Computed values

compound & system & theory & remark & minimum Pb–Te distance for 5-fold coordinated Pb [Å] & longest Pb-Te distance for 5-coordinate Pb [Å] & minimum Ge–Te distance for 5-fold coordinated Ge [Å] & longest Ge-Te distance for 5-coordinate Ge [Å] \\
\hline
SnS-type monolayer PbGeTe$_2$ with Ge and Te in the upper half and Pb and Te in the lower half & structure relaxed starting from a polar configuration & r2SCAN+rVV10 & not checked against measurements; another form is lower than the polar one & 2.97 & 3.32 & 2.74 & 3.61 \\